DFT results

compound, space group, case, method, remark, interaction energy of the pair (negative for attraction) [eV]
La₃NiInSbS₆, "P1, No. 1", middle pair, SOGGA, not the ground state; doubtful: it includes the strain energy of another functional's geometry, -2.571
Cd₉Al₂Zn₁₃O₂₄, "P31m, No. 157", middle pair, HSE06, doubtful: it includes the strain energy of another functional's geometry, 0.919
Sc₃Ru₃ZnGa₈, "R3m, No. 160", close pair, r²SCAN, doubtful: the reference from which the result counts may be unsound, 0.059
Ga₉Al₁₆Pb₂P₁₈As₉, "Cm, No. 8", far pair, PBEsol, "doubtful: the cell, or its vacuum, may be too small for this result", -0.209
Hf₅CdSi₄, "P1, No. 1", close pair, LDA, doubtful: it includes the strain energy of another functional's geometry, 1.595
Mg₂Zn₆S₂Te₅I, "Cm, No. 8", middle pair, r²SCAN, doubtful: the reference from which the result counts may be unsound, -0.656
Ba4Sr2O5N, P1, middle pair, B3LYP, doubtful: it includes the strain energy of another functional's geometry, 0.166
Mg2Ag4Ga2OF13, Pm, far pair, PET-OMat-S (machine-learned potential), "doubtful: the cells may differ in a second way, such as a distortion that only some of them made, so their differences needn't come from the stated change", 0.961